DFT results

formula; case; theory; remark; result
hydroxylated α-Al2O3(0001) termination with 15.3 μ-OH/nm²; "surface O atom (bonded to H and Al, and to Ge of the adsorbate; donating an H bond to O; 0.2 Å above the adsorbate-free surface's top heavy atom) beside intact adsorbed GeF4, areal coverage of 0.73 per square nanometer"; r²SCAN ΔSCF on r²SCAN+rVV10 geometries; its lab check passed, but had no case like this; "core-level O 1s binding energy (from the vacuum level of the adsorbate-free surface, calibrated to one measured line) 537.24 eV; core-level O 1s binding-energy shift (relative to the substrate's own line) 3.00 eV; initial-state part of the O 1s shift (relative to the substrate's own line) 2.64 eV; final-state (screening) part of the O 1s shift (relative to the substrate's own line) 0.36 eV"
a-SiO2 functionalized with OH at 4.1 groups/nm²; "surface O atom (bonded to Si, and to Si of the adsorbate; 0.6 Å below the adsorbate-free surface's top heavy atom; one of 3 alike) beside the adsorbed product of the step O-H* + (O)2SiHCl* → (O)3SiH* + HCl (earlier: SiHCl3 binds at O-H and loses Cl as HCl, then the grafted group loses Cl as HCl to another O-H), areal coverage of 0.69 per square nanometer"; HSE06 ΔSCF on r²SCAN+rVV10 geometries; "its lab check passed, but had no case like this; one small patch, and a learned potential made the glass; the surface is metastable, as it has a lower form; the product may have lower forms"; "core-level O 1s binding energy (from the vacuum level of the adsorbate-free surface, calibrated to one measured line) 538.31 eV; core-level O 1s binding-energy shift (relative to the substrate's own line) 0.14 eV"
surface-hydroxylated m-HfO2(-111) (2.3 OH_t and 2.3 OH_br per nm²); "surface O atom (bonded to H and Hf, and to Al of the adsorbate; accepting an H bond from O; level with the adsorbate-free surface's top heavy atom) beside intact adsorbed AlMe3, areal coverage of 0.76 per square nanometer"; PBEsol ΔSCF on r²SCAN+rVV10 geometries; its lab check passed, but had no case like this; "core-level O 1s binding energy (from the vacuum level of the adsorbate-free surface, calibrated to one measured line) 537.33 eV; core-level O 1s binding-energy shift (relative to the substrate's own line) 1.99 eV"